[DFT (r2SCAN)] La₃ZnIn₃ (C2/m): mean Bader basin volume V_Bader of La = 27.2 Å^3, mean Bader basin volume V_Bader of Zn = 22.8 Å^3, mean Bader basin volume V_Bader of In = 34.7 Å^3
[DFT (r2SCAN)] Sc6PSe3S2 (C2/m): Sc 3d PDOS at E_F (states/eV/Sc atom) = 0.78, P 3p PDOS at E_F (states/eV/P atom) = 0.031, Se 4p PDOS at E_F (states/eV/Se atom) = 0.063, S 3p PDOS at E_F (states/eV/S atom) = 0.039
[r2SCAN shifted to the HSE06 gap] YCd4O(BO3)3 (Cm): refractive index n (λ → ∞) = 1.84, high-frequency dielectric constant ε_∞ = 3.37, refractive index at a wavelength of 589 nm = 1.86, Δn(λ → ∞) = 0.052, Δn(589 nm) = 0.058, Abbe no. = 43
[DFT (r2SCAN)] FrNa2Be6(BO3)5 (C2): distance between the nearest boron and oxygen atoms = 1.36 angstrom, distance between the nearest beryllium and oxygen atoms = 1.53 angstrom, distance between the nearest sodium and oxygen atoms = 2.35 angstrom, distance between the nearest francium and oxygen atoms = 3.24 angstrom
[DFT (r2SCAN)] Y₂ScSn₂ (P4/mbm): mean Bader basin volume V_Bader of Y = 18.7 Å^3, mean Bader basin volume V_Bader of Sc = 19.9 Å^3, mean Bader basin volume V_Bader of Sn = 38.6 Å^3
[r2SCAN shifted to the HSE06 gap] Na2Cd2TeO6 (C2/m): optical absorption edge at 1 μm⁻¹ (direct transitions only) = 3.98 eV, theoretical optical absorption onset relative to E_g = 0.84 eV, optical absorption edge at 10 μm⁻¹ (direct transitions only) = 4.77 eV, coefficient of direct absorption for 589 nm light = 0.00 per μm, maximum theoretical PV efficiency for a 0.5-micrometer-thick absorber (direct absorption only) = 0.4 %
[DFT (r2SCAN)] Pd₈Cu₂Ga (C2/m): worst-axis resistivity scaling figure of merit ρ_0 × λ = 16.9 ×10⁻¹⁶ Ω m²
[DFT (r2SCAN)] WNi₅Zn₄ (P4/mmm): formation energy = -0.19 eV atom⁻¹